{"compound": "amorphous In-Ga-Zn oxide (In:Ga:Zn = 3:2:1)", "system": "Ga atom (bonded to 4 O; 3.75 Å from the defect) at an O vacancy holding two H (charge +2; as one H on metal and a hydroxyl; the missing O was bonded to 2 In and 1 Zn; nearest metals In at 1.9 Å, Zn at 2.3 Å, In at 2.6 Å, Ga at 2.9 Å and Ga at 3.3 Å)", "method": "HSE06 on r2SCAN geometries", "remark": "such values missed their lab check; a learned potential made the glass", "gallium-71 quadrupolar coupling C_Q [MHz]": 30.2}
{"compound": "freestanding (011)-oriented monoclinic ZrO₂ (P21/c) thin film with a thickness of 8 cation layers", "system": "double-sided H₂O adsorption, 1 per side per 38 Å² cell", "method": "PBEsol on r2SCAN+rVV10 geometries", "remark": "not checked against measurements; sensitive to the arrangement of H", "magnitude of the vacuum-level offset between the two faces [eV]": 0.00}
{"compound": "bare Si(100) in the p(2×2) buckled-dimer reconstruction relative to OH-terminated amorphous HfO₂ (6.7 groups/nm²)", "system": "initial uptake of PCl3 with no inhibitor, precursor pressure of 10 Pa", "method": "transition-state theory on optB88-vdW//r2SCAN+rVV10 (no better than guessing on published processes)", "remark": "r2SCAN+rVV10 missed its lab check on sticking probabilities; first steps on ideal surfaces, not a film's selectivity; one patch of a glass that a learned potential made; this approach missed its lab check on selectivity; uptake on bare Si may be too high", "common logarithm of the uptake rate on bare Si normalized to that on HfO₂ at 600 °C": 3.9}
{"compound": "one Ca atom on free-standing graphene with a 21.8° tilt boundary of pentagons and heptagons", "method": "HSE06+rVV10 on r2SCAN+rVV10 geometries", "remark": "the same calculation in r2SCAN+rVV10 missed its lab check", "binding strength at the deepest site, measured from the isolated atom (positive if bound) [eV]": 1.78, "penetration transition-state energy vs. free atom [eV]": 8.51, "ΔE at the most stable site, relative to an adatom on the defect-free sheet [eV]": -0.88, "energy difference between the penetration transition state and an adatom on the pristine sheet, positive if the transition state is higher [eV]": 9.41}
{"compound": "F-terminated α-cristobalite SiO₂(101) surface (4.9 F/nm²) after replacement of 3.7 O atoms per nm² with 2 F each", "system": "reaction O(surface) + 2 HF(g) → 2 F(surface) + H2O(g), surface unit cell of 1.63 nm²", "method": "r2SCAN+rVV10", "remark": "not checked against measurements", "average reaction energy from zero to this coverage [eV]": -0.85, "average reaction energy from 2.5 per nm² to this coverage [eV]": -0.74}
{"compound": "Σ49 (853)[-111] symmetric tilt grain boundary in diamond-cubic Si", "method": "HSE06", "remark": "not checked against measurements; a lower structure may exist; may not be converged; the cut leaves faces that lie above the crystal's plain ones; may depend on the cell's size", "work of separation [J m⁻²]": 2.57}
{"compound": "Si in place of one Mo atom 4.0 Å below the stepped Mo(321) surface", "method": "rev-vdW-DF2", "height h of Si above the top atoms of the bare surface [Å]": -4.05, "distance of Si from the ideal lattice position [Å]": 0.05, "distance from the silicon atom to its nearest molybdenum neighbor [Å]": 2.70, "Si Bader charge [e]": -0.41, "maximum host-atom displacement Δr_max [Å]": 0.07}
{"compound": "reaction CCHO* + O* → CCO* + OH* on the Ru(101̄5) surface", "method": "r2SCAN+rVV10//rev-vdW-DF2", "remark": "not checked against measurements", "surface reaction energy ΔE, each adsorbate in its own cell [eV]": 0.51}